M06-SX run on orthorhombic AgCNTe (Pnnm) finished: calculated smallest direct gap = 3.013 eV
HSE06 hybrid DFT run on tetragonal YLiTe2 (P4/mmm) finished: calculated smallest direct gap = 0.490 eV
DFT (PBEsol) run on monoclinic BiMg2Ba4AsSb2 (Pm) finished: a = 8.677 angstrom, b = 4.846 angstrom, c lattice constant = 8.761 angstrom, density = 5.277 g/cm³, nearest-neighbor distance averaged over all atoms = 3.037 angstrom, conventional unit cell angle β = 106.0 deg
PET-OMat-S (machine-learned potential) run on tetragonal Hg4BeTe5 (I-4) finished: ΔEf = -0.19 eV per atom
OFR2 run on MnIn (Pm-3m) (remark: not the ground state) finished: D(E) averaged from about 0.4 eV below to about 0.4 eV above EF = 0.880 states/eV per atom, largest local spin magnetic moment μ_spin = 3.599 μB
HSE06 hybrid DFT run on monoclinic AlCdCuS3 (Cm) (remark: without LO-TO splitting) finished: highest-frequency Γ mode without LO–TO splitting = 473 cm-1
SevenNet-l3i5 (machine-learned potential) run on LaSc5O9 (Cm), -2.4% uniaxial strain along [010] finished: total energy per atom referenced to zero strain = 4.374 meV per atom, applied uniaxial stress (σ > 0 for tension) = -4.854 GPa
DFT (PBEsol) run on tetragonal AlGa6ScN8 (P-42m) finished: ΔEf = -0.80 eV per atom
PET-OMat-S (machine-learned potential) run on orthorhombic AlSrBaGe (Amm2) finished: min. optical phonon freq. at Γ (imag. as negative) = 77.39 cm-1
r2SCAN meta-GGA run on monoclinic CdAg2SiSe3Te (Cm), (100) in-plane biaxial strain of -3% (remark: without LO-TO splitting) finished: highest-frequency Γ mode without LO–TO splitting = 418 cm-1
GW (G0W0 from HSE06) run on Cs5AuO2Te (P4/mmm) finished: calculated smallest direct gap = 2.399 eV
r2SCAN meta-GGA run on trigonal In2AuPd (P-3m1), (0001) in-plane biaxial strain of -3% (remark: without LO-TO splitting) finished: highest-frequency Γ mode without LO–TO splitting = 166 cm-1
rSCAN run on Cu3Au-type Ir3Nb, pressurized to 2 GPa finished: D(E) averaged from about 0.2 eV below to about 0.2 eV above EF = 0.347 states/eV per atom, ⟨vF⟩ = 6.556 10⁵ m/s
LDA (VWN) run on rhombohedral ZrCaN2 (R-3m), (0001) in-plane biaxial strain of +0.5% finished: calculated smallest direct gap = 1.044 eV
r2SCAN+rVV10 run on trigonal SnSeTe (P-3m1), at the lattice parameters of TiSeTe finished: D(E) averaged from about 0.2 eV below to about 0.2 eV above EF = 0.404 states/eV per atom
DFT (PBEsol) run on RbTcF6 (Fm-3m), +1% biaxial strain in the (110) plane (remark: without LO-TO splitting) finished: highest-frequency Γ mode without LO–TO splitting = 658 cm-1
rSCAN run on orthorhombic Sr8SbAs3 (Amm2) (remark: doubtful: it includes the strain energy of another functional's geometry) finished: E_mix (ref. Sr2Sb and Sr2As, both I4/mmm) = 9.111 meV per atom
DFT (PBEsol) run on Rb2CrF4 (I4/mmm) finished: C13 = 27.69 GPa, C33 = 75.10 GPa, C44 = 12.79 GPa, Poisson's ratio (Hill) = 0.327, polycrystalline longitudinal sound velocity = 3.929 km/s, shear sound speed (polycrystalline) = 1.990 km/s
DFT (PBEsol) run on HfTiP (P-62m) finished: bulk modulus B0 = 174 GPa
N12-SX run on trigonal MoHfS3Te (P3m1), pressurized to 2 GPa finished: calculated Eg = 0.00 eV
DFT (PBEsol) run on orthorhombic Zn2Li2RbCsO4 (C222) finished: average volume per atom = 14.4 Å3/atom
MACE-MPA-0 (machine-learned potential) run on Ga4AlBN6 (R3), +1% uniaxial strain along [0001] finished: total energy per atom referenced to zero strain = 0.905 meV per atom, applied uniaxial stress (σ > 0 for tension) = 2.837 GPa
HSE06 hybrid DFT run on tetragonal SnCdS2 (P4/mmm), at the lattice parameters of CdPbS2 (remark: without LO-TO splitting) finished: highest-frequency Γ mode without LO–TO splitting = 160 cm-1
HISS+SOC run on orthorhombic Cu3Sr2O5 (Cmmm) finished: D(E) averaged from about 0.4 eV below to about 0.4 eV above EF = 0.205 states/eV per atom